First-principles data

When a (101̄) slab of Sr₂FeUO₆ (P2₁/c) (O-terminated, with O beneath) is calculated with r2SCAN+U, the m_loc of the uppermost Fe sites is 3.20 μ_B. When a (001) slab of CoAl₄B₂O₁₀ (P2₁/c) (O-terminated, with O and Al beneath) is calculated with r2SCAN+U, the m_loc of the uppermost Co sites is 2.56 μ_B. When a (111) slab of NaCl-type cerium nitride (terminated by a half layer of Ce, with N beneath) is calculated with DFT-r2SCAN, the m_loc of the uppermost Ce sites is 0.76 μ_B. We ran r2SCAN+U on a (110) slab of MnCrO₄ (manganese chromate) (Cmcm) (O-terminated, with Cr and 2 O beneath) and found that its m_loc of the uppermost Cr sites is 0.17 μ_B and its m_loc of the uppermost Mn sites is 3.94 μ_B.